DFT results

At the r2SCAN+rVV10 level, tetragonal Fe2ReO6 in P42/mnm shows a V/N of 10.4 Å^3/atom.

At the r²SCAN level, orthorhombic MnFe2N3 in Cmc21 shows a largest atom-resolved magnetic moment of 3.24 Bohr magnetons, a μ_0M_s of 0.00 T and a modulus of the electron spin polarization P(EF) of 0.0 %.

At the HSE06 level, monoclinic Li3SbO4 in P2/c shows a total magnetic moment per atom of 0.00 μB/atom.

At the HSE06 level, monoclinic FeRuO4 in P21/c shows a calculated energy band gap of 1.75 eV.

According to r2SCAN+rVV10, Ag2SnSiSe4 in I222 has an E_f of -0.32 eV atom⁻¹.

According to HSE06, 2H-TaS2 in P63/mmc has a calculated energy band gap of 0.00 eV.

According to r2SCAN+U, orthorhombic SrMo2O4 in Cmcm has a V/N of 12.7 Å^3/atom.

According to r²SCAN, rhombohedral SiHS in R-3 has a mass density of 1.33 g cm⁻³ and a cohesive energy of the solid of 3.67 eV atom⁻¹.

According to r²SCAN, tetragonal FeAu3 in P4/mmm has an E_f of 0.12 eV atom⁻¹.

At the HSE06 level, monoclinic Ba2Zr3O8 in C2/m shows a calculated direct band gap of 5.70 eV.

At the r2SCAN+rVV10 level, orthorhombic K2Cd3Te4 in Ibam shows a mass density of 4.91 g cm⁻³ and a cohesive energy of the solid of 2.55 eV atom⁻¹. As measured, K2Cd3Te4 (orthorhombic) has a density of 4.93 g/cm³ (193 K, calculated from X-ray cell).

At the r²SCAN level, orthorhombic Li4BeO3 in C2221 shows a total magnetic moment per atom of 0.00 μB/atom.